Simulation summary

| crystal | space group | system | method | remark | result |
|---|---|---|---|---|---|
| La3Cd2As6 | C2/m, No. 12 | r²SCAN geometry, b < c < a setting | PBEsol + Boltzmann transport with a constant mean free path | the same calculation in r2SCAN missed its lab check; the mean Hall coefficient's sign depends on the scattering that is assumed; so anisotropic that a polycrystal's value can lie far from the mean; numerically unsure, as it hardly conducts in one direction | effective carrier density derived from the magnitude of the averaged Hall coefficient at 295 K 0.412 ×10²² cm⁻³ |
| La3Rh4Ge4 | Immm, No. 71 | relaxed using the r2SCAN functional, a the shortest axis and c the longest | HSE06 + Boltzmann transport with a constant mean free path | the same calculation in r2SCAN missed its lab check; so anisotropic that a polycrystal's value can lie far from the mean | effective carrier density derived from the magnitude of the averaged Hall coefficient at 295 K 2.03 ×10²² cm⁻³; 295 K Hall mobility per nm of MFP 1.28 cm2/V·s |